DFT results

Compound; Symmetry; System; Functional; Result
Ni₁.₅Fe₁.₅Ge; Pm3̄m; random solid solution; DFT-r2SCAN; "site-averaged size of the atomic-sphere spin moment on iron 2.74 μB; site-averaged size of the atomic-sphere spin moment on nickel 0.25 μB; site-averaged size of the atomic-sphere spin moment on germanium 0.07 μB"
Cu2V0.5As1.5O7; C2/c; random alloy; DFT-r2SCAN; site-averaged size of the atomic-sphere spin moment on copper 0.69 μB
Ni0.25Zn0.75WO4; P2/c; random alloy; r2SCAN+U; site-averaged size of the atomic-sphere spin moment on nickel 1.71 μB
Co2Fe0.75Zr0.25Al; Fm-3m; random alloy; DFT-r2SCAN; "site-averaged size of the atomic-sphere spin moment on cobalt 1.18 μB; site-averaged size of the atomic-sphere spin moment on iron 2.96 μB; site-averaged size of the atomic-sphere spin moment on zirconium 0.23 μB; site-averaged size of the atomic-sphere spin moment on aluminum 0.07 μB"
Ni0.5Zn1.5P2O7; C2/m; random alloy; r2SCAN+U; site-averaged size of the atomic-sphere spin moment on nickel 1.71 μB
Co₂Mn₀.₇₅V₀.₂₅Al; Fm3̄m; random solid solution; DFT-r2SCAN; "site-averaged size of the atomic-sphere spin moment on cobalt 0.90 μB; site-averaged size of the atomic-sphere spin moment on manganese 3.04 μB; site-averaged size of the atomic-sphere spin moment on vanadium 0.60 μB; site-averaged size of the atomic-sphere spin moment on aluminum 0.08 μB"
Ca₂Ru₀.₅Sb₁.₅O₇; Fd3̄m; random solid solution; DFT-r2SCAN; site-averaged size of the atomic-sphere spin moment on ruthenium 1.53 μB
MnIr₀.₅Rh₀.₅; Pm3̄m; random solid solution; DFT-r2SCAN; "site-averaged size of the atomic-sphere spin moment on manganese 3.80 μB; site-averaged size of the atomic-sphere spin moment on rhodium 0.19 μB; site-averaged size of the atomic-sphere spin moment on iridium 0.11 μB"
V₀.₅Cr₀.₅B₂; P6/mmm; random solid solution; DFT-r2SCAN; "site-averaged size of the atomic-sphere spin moment on chromium 1.89 μB; site-averaged size of the atomic-sphere spin moment on vanadium 0.28 μB"
Mn0.25Ta0.75CoGe; Pnma; random alloy; DFT-r2SCAN; "site-averaged size of the atomic-sphere spin moment on manganese 3.70 μB; site-averaged size of the atomic-sphere spin moment on cobalt 0.74 μB"
LaTi₀.₇₅Rh₀.₂₅O₃; Pnma; random solid solution; r2SCAN+U; "site-averaged size of the atomic-sphere spin moment on titanium 0.32 μB; site-averaged size of the atomic-sphere spin moment on rhodium 1.01 μB"
V₃Si₀.₂₅Ga₀.₇₅; Pm3̄n; random solid solution; DFT-r2SCAN; site-averaged size of the atomic-sphere spin moment on vanadium 0.72 μB